Simulation summary

HSE06-D3(BJ)//r2SCAN+rVV10 with a ωB97M-V cluster correction predicts that the reaction O-H* + O-SiH(NMe2)2* → (O)2SiH(NMe2)* + HNMe2 (later ligand exchange; following O-H* + SiH(NMe2)3 → O-SiH(NMe2)2* + HNMe2; the grafted Si is bonded to one O of the surface) on Si(100)-2×1 slab with one OH on every dimer atom on one side of the row and one H on every dimer atom on the other (slab area 1.18 nm² per cell) (remark: r2SCAN+rVV10 missed its lab check on barriers; may be largely strain) has a barrier height ΔE‡ of 0.93 eV and a back-reaction barrier from the surface-bound products of 0.96 eV.
LAK on r2SCAN geometries predicts that an O atom (bonded to 3 In and 1 Ga; 2.49 Å from the defect) at an O vacancy with one H 4.3 Å away (charge -1; as H on metal; the missing O was bonded to 2 In and 1 Ga; the metals nearest to the vacant site are In at 1.8 Å, In at 2.0 Å, In at 2.2 Å, In at 2.3 Å and In at 3.8 Å) in amorphous In-Ga oxide (In:Ga = 2:1) (remark: such values missed their lab check; a learned potential made the glass; it may ionize in a larger cell; metals trap two of the electrons, and in HSE06 such forms are almost never as stable as charge +1; the sign means little, as η is near 1) has a ¹⁷O quadrupolar coupling constant C_Q of -0.83 MHz.
HSE06 on r2SCAN geometries predicts that interstitial Be at the In core of the 90° Shockley partial in cubic InP (indium phosphide) [F-43m, #216] (Burgers vector 1/6⟨112⟩, line along ⟨110⟩, glide plane (111), core structure: glide set, with the double-period reconstruction, one defect per 16.7 Å of line) (remark: the same calculation in r2SCAN missed its lab check in Si; the clean core has a lower form, which was corrected for; the core shifts or is rebuilt, so it depends on the defects' spacing; includes the potential of a charged line, which depends on the cell) has a binding energy to the dislocation (positive = attractive) at a Fermi level 0.82 eV above the VBM of 1.55 eV and a binding energy to the dislocation (positive = attractive) at a Fermi level 1.35 eV above the VBM of 1.55 eV.
DD-PBE0 on HSE06 geometries predicts that Cd at the Zr position in m-zirconia (charge -1, spin 1/2, about C1 symmetry, nucleus: Cd with 7 O at 2.16 to 2.48 Å, part of the defect, 2.48 Å from the atom with the most spin) (remark: this charge is never the stable one) has a N↑ − N↓ in the atom's Voronoi cell of 0.019 electrons.
PBEsol on r2SCAN+rVV10 geometries gives the short-circuited Rh/o-Hf0.5Zr0.5O2/Rh heterostructure (polar Pca2_1 phase, all layers (111)-oriented) (6 cation planes thick, ordered alloy, fcc Rh strained to fit the film, abrupt single-domain model, polarization counted from cubic fluorite, with 1 O removed for each outermost cation at its top interface, at the top electrode) (remark: the same calculation in r2SCAN+rVV10 missed its lab check; includes any change in the interface's bonding) a change in electron Schottky barrier height on polarization reversal (P away from minus toward the electrode) of 0.25 eV.
RPBE//rev-vdW-DF2 gives the reaction Ir(EtCp)(cod)* → Ir(cyclo[C(CHCH3)CHCHCHCH])(cod)* + H* on Ir(111) precovered with 3.7 CO per nm² (1.61 nm² cell, cod: 1,5-cyclooctadiene) (remark: the reactant is unbound in this method, so this means little) an intrinsic activation energy of the surface step, from the adsorbed reactant of 0.55 eV.
ωB97X-D3(BJ) gives the gas-phase ligand-exchange reaction Sn(CH3)4 + BH3 → SnH(CH3)3 + BH2CH3 a reaction entropy change ΔS at 298 K and a pressure of 1 bar of 27.9 J/(mol K) and a ΔZPE_rxn of 1.8 kJ mol⁻¹.
ωB97M-V/C-PCM//B3LYP-D4 predicts that In–N bond cleavage in In(OH)2(H2O)-NHIn(OH)2(H2O) (a cluster model of InN) by HF together with H3O⁺ in aqueous solution (pathway with the new ligand coordinating to the metal first, 3 additional explicit waters, preformed etchant complex at 1 mol/L) (remark: this method missed its lab check; includes the metal's uptake of water; the metal may hold too few waters; forms with a further bridge, which can be much lower, were left out) has a reactant-complex free energy at 25 °C, referenced to the free reactants of -147.5 kJ mol⁻¹, a Gibbs free energy of the first transition state (In-F bond formation) relative to the separated reactants at 25 °C of -124.5 kJ mol⁻¹, a free energy at 25 °C of the intermediate with the bond unbroken and a new non-aqua ligand on the metal centre, relative to the isolated reactants of -168.8 kJ mol⁻¹ and a G_rel of the product complex (25 °C, reference: infinitely separated reactants) of -191.2 kJ mol⁻¹.